First-principles data

monoclinic Ba₂GeP₂ (P2₁/c, #14), at 600 K; r2SCAN+rVV10; 50% quantile of the κL-weighted phonon frequency distribution for a 100 nm grain size 41 cm-1; 90% quantile of the κL-weighted phonon frequency distribution for a 100 nm grain size 85 cm-1